DFT results

Calculations on a-In-Ga-Zn-O (In:Ga:Zn = 4:2:3) containing an H_i defect (charge +1, as a hydroxyl whose O is bonded to In at 2.17 Å, In at 2.23 Å, with the next O 1.84 Å from H) with r²SCAN (remark: a learned potential made the glass; this method's wavenumbers just missed their lab check) yield a harmonic O-H stretch wavenumber of 3336 cm-1, a O-H bond length of 0.985 Å and a Bader charge of H of 0.60 e.

Calculations on an N atom (bonded to 2 Si at 1.63 to 1.64 Å with an angle of 144°; 2.7 Å into the amorphous Si3N4 from the interface) in a stack of Si3N4/Si(111) interface with HSE06 ΔSCF (remark: atoms' shifts narrowly missed their lab check; one small model of the interface) yield a core-level N 1s binding-energy shift (relative to the mean line inside the amorphous Si3N4) of -2.31 eV.

With r²SCAN+rVV10, we obtain for the band of the bend of CH bonded to two C (mixed with the bend of OH bonded to two Hf; the 8th highest in wavenumber of 9 such; one mode per cell) at the reacting site after the step OH* + aniline → NHPh* + H2O on hydroxylated m-HfO2(-111) with 2.3 terminal and 2.3 bridging OH groups per nm² (1.3 nm² cell) (remark: not checked against measurements; the product may have lower forms) an infrared intensity (per cell, field normal to the surface) of 0.1 km/mol.

With ωB97M-V/SMD//B3LYP-D4 with 12 explicit outer waters, we obtain for the reaction [Zr(OH)4(H2O)2] + C10H16N2O8 ⇌ [Zr(C10H12N2O8)(H2O)2] + 4 H2O in aqueous solution (ligand, in any protonation state: ethylenediaminetetraacetate) (remark: not checked against measurements, and ωB97M-V/SMD's mean absolute error on binding constants is 1.8 log units) a log10 of the equilibrium constant at 25 °C of 29.1 and a standard Gibbs energy of reaction at 25 °C of -166.2 kJ/mol.

With LAK + Landauer transport, we obtain for Al substituting for Cu at the asymmetric 37° grain boundary (-4 -3 5)/(-1 0 1) in θ-CuAl2 (lowest arrangement found, 1.73 antisite atoms per nm²) (remark: the same calculation in r2SCAN missed its lab check on pure metals' clean boundaries) a specific resistance of 0.612 fΩ m², a mean electron reflection probability (incident from the (-4 -3 5) grain) of 36.9 %, a mean electron reflection probability (incident from the (-1 0 1) grain) of 37.2 % and a Landauer conductance per area of 0.6050 ×10¹⁵ S/m².

Calculations on an In atom (bonded to 6 O at 2.14 to 2.27 Å) in In-Ga-Zn oxide (amorphous, 5:1:3 metal atomic ratio) (defect-free, quenched sample 4) with r²SCAN with semicore states (remark: such values missed their lab check, which had only other elements; a learned potential made the glass) yield a quadrupole coupling C_Q of ¹¹⁵In of 72 MHz.

Calculations on the gas-phase reaction [InFCl2]2 → 2 InFCl2 with a collision-limit estimate on r²SCAN-D4//PBE0-D3(BJ) (remark: not checked against measurements) yield a log10 of an upper bound on the high-pressure rate constant in s⁻¹ (200 °C) of -2.1, a log10 of an upper bound on the high-pressure rate constant in s⁻¹ (300 °C) of 1.7 and a log10 of an upper bound on the high-pressure rate constant in s⁻¹ (400 °C) of 4.4.

Calculations on wurtzite-type Al0.75Sc0.25N with gallium substituted on 16.7% of the cation sites ((0001) film at -3% biaxial strain, one quasi-random Al28Sc12Ga8N48 cell, single domain) with GGA-PBEsol (remark: not checked against measurements) yield an elastic constant C11 of 336 GPa, an elastic constant C12 of 168 GPa, an elastic constant C13 of 132 GPa, an elastic constant C33 of 317 GPa and an elastic constant C44 of 73 GPa.